At the DD-PBE0 on HSE06 geometries level, Ca on Al's site next to Zr on Al's site in wurtzite AlN in P63mc (charge +1, spin 1/2, about C1 symmetry, nucleus: N with 3 Al at 1.90 to 1.94 Å and 1 Ca at 2.19 Å, with the most spin) shows an a_iso(¹⁴N) of 24.0 MHz, an axial part b of the ¹⁴N hyperfine interaction (A∥ = a_iso + 2b) of 35.6 MHz, an e²Qq/h (¹⁴N) of 4.97 MHz and a spin density integrated over the atom's Voronoi cell of 0.744 electrons.